Calculated properties

Within PBE, MgCdZn2O4 (space group P2/m) (remark: doubtful: it includes the strain energy of another functional's geometry) is found to have an excess enthalpy over a mechanical mixture of R-3m MgZnO2 and R-3m CdZnO2 of 36.64 meV per atom.